First-principles data

PBEsol gives a PdFe₃(110) slab [No. 225] (6.2 Å film) a mean nearest-neighbour distance of 2.487 angstrom, a film thickness (nucleus to nucleus) of 4.165 angstrom and a smallest interatomic separation of 2.450 angstrom. PBEsol gives the (010) surface of IrWO5 [Amm2] (3.9 Å film) a mean nearest-neighbour distance of 1.867 angstrom, a film thickness (nucleus to nucleus) of 3.328 angstrom and a smallest interatomic separation of 1.809 angstrom. PBEsol gives a thin film exposing the (112̄0) face of TaSiC₂ (about 10 Å thick (on the ordered crystal's own axes), with Hf for the outermost Ta) a mean nearest-neighbour distance of 1.917 angstrom, a height difference Δz between the highest and lowest atoms of 8.329 angstrom and a nearest-neighbour distance from a substitution site to the rest of the slab of 2.073 angstrom. PBE predicts that a (10-10) film of Ru (about 12 Å thick, with Ir for the outermost Ru) has a mean nearest-neighbour distance of 2.636 angstrom, a height difference Δz between the highest and lowest atoms of 9.960 angstrom and a nearest-neighbour distance from a substitution site to the rest of the slab of 2.620 angstrom. r2SCAN predicts that a TiSi₃C₄(112̄0) slab [No. 156] (4.7 Å film) has a mean nearest-neighbour distance of 1.835 angstrom, a film thickness (nucleus to nucleus) of 3.388 angstrom and a smallest interatomic separation of 1.768 angstrom. LDA predicts that a (001) film of NiCu (about 8 Å thick ({311} on the underlying cubic axes), with Mn for the outermost Cu) has a mean nearest-neighbour distance of 2.378 angstrom, a height difference Δz between the highest and lowest atoms of 7.114 angstrom and a nearest-neighbour distance from a substitution site to the rest of the slab of 2.358 angstrom. PBE gives an ordered Ta₀.₅Nb₀.₅As₀.₅P₀.₅(010) slab [No. 44] (8.5 Å film) a mean nearest-neighbour distance of 2.531 angstrom, a film thickness (nucleus to nucleus) of 7.100 angstrom and a smallest interatomic separation of 2.475 angstrom. PBEsol gives the (001) surface of FeRu [Fd-3m] (7.3 Å film) (remark: not the ground state) a mean nearest-neighbour distance of 2.447 angstrom, a film thickness (nucleus to nucleus) of 5.360 angstrom and a smallest interatomic separation of 2.347 angstrom. PBE gives the (11-20) surface of Zr2Pt2GeSi [R3m] (8.7 Å film) a mean nearest-neighbour distance of 2.575 angstrom, a film thickness (nucleus to nucleus) of 6.652 angstrom and a smallest interatomic separation of 2.459 angstrom. PBEsol predicts that a ScCo₂Si₂(100) slab [No. 139] (3.7 Å film) has a mean nearest-neighbour distance of 2.293 angstrom, a film thickness (nucleus to nucleus) of 2.615 angstrom and a smallest interatomic separation of 2.238 angstrom. PBEsol gives a MgNiO₂(112̄0) slab [No. 166] (8.9 Å film) a mean nearest-neighbour distance of 2.020 angstrom, a film thickness (nucleus to nucleus) of 7.289 angstrom and a smallest interatomic separation of 1.942 angstrom. PBEsol gives a thin film exposing the (100) face of silica (about 10 Å thick, with Se for the outermost O) a mean nearest-neighbour distance of 1.855 angstrom, a height difference Δz between the highest and lowest atoms of 11.78 angstrom and a nearest-neighbour distance from a substitution site to the rest of the slab of 2.363 angstrom.